{"compound": "CsCl-type RhIn", "method": "LDA", "N(E) within ~0.2 eV of EF [states/eV per atom]": 0.606, "mean Fermi velocity ⟨vF⟩ [10⁵ m/s]": 3.882, "Drude plasma energy ħω_p averaged over directions [eV]": 4.804, "product of resistivity and electron mean free path, averaged over directions [10⁻¹⁶ Ω m²]": 12.11}
{"compound": "In2Te2S", "space_group": "R-3m", "method": "PBEsol+D3(BJ)", "N(E) within ~0.2 eV of EF [states/eV per atom]": 0.404}
{"compound": "AsSbSeTe2", "space_group": "Imm2", "method": "PBEsol", "N(E) within ~0.2 eV of EF [states/eV per atom]": 0.601}
{"compound": "HfTiN2", "space_group": "Pmmn", "system": "+0.75% biaxial strain in the (001) plane", "method": "WC", "N(E) within ~0.2 eV of EF [states/eV per atom]": 0.376}
{"compound": "TiNbGe2", "space_group": "Cmmm", "system": "+3.6% shear strain between [010] and [001]", "method": "PBEsol", "N(E) within ~0.2 eV of EF [states/eV per atom]": 0.541, "E_strain [meV atom⁻¹]": 2.198, "shear stress τ [GPa]": 1.266}
{"compound": "HfMoS2Te2", "space_group": "P3m1", "method": "rev-vdW-DF2", "N(E) within ~0.2 eV of EF [states/eV per atom]": 0.416}
{"compound": "κ-AlCo3C", "space_group": "Pm-3m", "method": "PBE", "remark": "doubtful", "N(E) within ~0.2 eV of EF [states/eV per atom]": 0.522}
{"compound": "PtNiSi2", "space_group": "Pmn2_1", "method": "LDA", "N(E) within ~0.2 eV of EF [states/eV per atom]": 0.280}
{"compound": "SnReSe2Te2", "space_group": "Pm", "system": "at 1.5 GPa", "method": "rev-vdW-DF2", "N(E) within ~0.2 eV of EF [states/eV per atom]": 0.450}
{"compound": "Ni3Fe", "space_group": "R-3m", "system": "at 3 GPa", "method": "WC", "N(E) within ~0.2 eV of EF [states/eV per atom]": 1.151, "mean Fermi velocity ⟨vF⟩ [10⁵ m/s]": 2.793, "DOS spin polarization near EF [%]": -67.44, "highest spin moment of any atom [μB]": 2.463, "measured": "Ni3Fe (Cu3Au type, Pm-3m) at ambient pressure: ordered moment = 2.97 μB (for Fe, ordered, neutron diffraction)"}
{"compound": "Sn2GeC", "space_group": "P-4m2", "system": "at 6 GPa", "method": "PBE+D3", "N(E) within ~0.2 eV of EF [states/eV per atom]": 0.165, "mean Fermi velocity ⟨vF⟩ [10⁵ m/s]": 3.897}
{"compound": "Nb2CSi", "space_group": "R-3m", "method": "PBEsol", "N(E) within ~0.2 eV of EF [states/eV per atom]": 0.674, "mean Fermi velocity ⟨vF⟩ [10⁵ m/s]": 4.856}
{"compound": "ZrHf2Si2Ge", "space_group": "Cmmm", "system": "at 15 GPa", "method": "r2SCAN", "N(E) within ~0.2 eV of EF [states/eV per atom]": 0.363}
{"compound": "Hg2AsI", "space_group": "R3m", "method": "r²SCAN+D3(BJ)", "N(E) within ~0.2 eV of EF [states/eV per atom]": 0.065}
{"compound": "KLaRu2O6", "space_group": "P4/mmm", "method": "PBEsol", "N(E) within ~0.2 eV of EF [states/eV per atom]": 0.684, "DOS spin polarization near EF [%]": 7.21}
{"compound": "SrTi2HfO6", "space_group": "P4/mmm", "method": "r2SCAN", "N(E) within ~0.2 eV of EF [states/eV per atom]": 0.458}
{"compound": "Ta3NbC4", "space_group": "Pmm2", "method": "r2SCAN", "N(E) within ~0.2 eV of EF [states/eV per atom]": 0.804}
{"compound": "rock-salt ScC", "method": "WC", "N(E) within ~0.2 eV of EF [states/eV per atom]": 0.688, "mean Fermi velocity ⟨vF⟩ [10⁵ m/s]": 5.781}
{"compound": "W2MoGe3Si3", "space_group": "I4mm", "system": "+2% biaxial strain in the (001) plane", "method": "PBEsol", "remark": "doubtful: the average over energy may be far from the value at the Fermi level itself, and can even change the other way", "N(E) within ~0.2 eV of EF [states/eV per atom]": 0.155}
{"compound": "1T-RhTe2", "space_group": "P-3m1", "method": "PW91", "N(E) within ~0.2 eV of EF [states/eV per atom]": 0.532, "mean Fermi velocity ⟨vF⟩ [10⁵ m/s]": 6.488}
{"compound": "Ta4NbC5", "space_group": "R-3m", "system": "-1% biaxial strain in the (0001) plane", "method": "PBE", "N(E) within ~0.2 eV of EF [states/eV per atom]": 0.348, "E_strain [meV atom⁻¹]": 4.369, "avg. in-plane stress (+ = tension) [GPa]": -6.261}
{"compound": "GeBiGaTe4", "space_group": "R3m", "system": "+2% biaxial strain in the (0001) plane, other dimensions held", "method": "rev-vdW-DF2", "remark": "doubtful", "N(E) within ~0.2 eV of EF [states/eV per atom]": 0.261}
{"compound": "NiPt3Si4", "space_group": "Pm", "system": "+3% biaxial strain in the (100) plane, other dimensions held", "method": "PBE", "N(E) within ~0.2 eV of EF [states/eV per atom]": 0.323, "avg. in-plane stress (+ = tension) [GPa]": 9.766}
{"compound": "B27-TiB", "method": "PBE", "N(E) within ~0.2 eV of EF [states/eV per atom]": 0.512}